Simulation summary

r²SCAN predicts that PtNi2Mg8 [No. 12] has an unscreened plasma frequency of 5.58 eV, a Fermi velocity v_F (rms) of 7.39 ×10⁵ m/s, a product of resistivity and mean free path of 12.3 ×10⁻¹⁶ Ω m², a lowest plasma frequency ω_p of 4.87 eV, a maximum Drude plasma frequency of 5.92 eV and a ρλ product along the best axis of 10.9 ×10⁻¹⁶ Ω m².
r²SCAN gives Ca3MgIn2 [Cmmm] an unscreened plasma frequency of 5.27 eV, a Fermi velocity v_F (rms) of 7.63 ×10⁵ m/s, a product of resistivity and mean free path of 13.9 ×10⁻¹⁶ Ω m², a lowest plasma frequency ω_p of 5.24 eV, a maximum Drude plasma frequency of 5.35 eV and a ρλ product along the best axis of 13.6 ×10⁻¹⁶ Ω m².